Computed values

[r2SCAN+D3(BJ)] Zr2MoWSe8 (Pm), 2 + 2 superlattice: crystal density = 6.743 g/cm³, average nearest-neighbor distance = 2.574 Å, lattice parameter a = 6.094 Å, lattice parameter b = 3.464 Å, lattice parameter c = 25.57 Å, lattice parameter β (conventional cell) = 93.60 °
[r²SCAN] Ca4CdPb2 (R-3m): crystal density = 5.060 g/cm³, average nearest-neighbor distance = 3.294 Å, lattice parameter a = 5.426 Å, lattice parameter c = 26.53 Å, average distance from Pb to its 8 nearest neighbors = 3.321 Å